Calculated properties

PET-OMAD-S (machine-learned potential) run on orthorhombic TiTaSi₄ (titanium tantalum silicide) (F222, orthorhombic), (110) surface, film 4.1 angstroms in thickness finished: surface energy = 2.00 J/m2
DFT (PBEsol) run on monoclinic KHS (P2₁/m, monoclinic) finished: computed band gap = 3.25 eV